DFT results

Task: estimate the PBEsol result for monoclinic K₄H₂ClBr (P2/m, No. 10) (pressurized to 6 GPa) (remark: without LO-TO splitting).
Answer: maximum zone-center phonon frequency (no LO-TO splitting) 829 cm-1

Task: estimate the PET-OMat-S (machine-learned potential) result for L12 Pt3Ag (Pm-3m) (+2% uniaxial strain along [110]).
Answer: strain energy per atom 2.794 meV atom⁻¹ and applied uniaxial stress (σ > 0 for tension) 2.649 GPa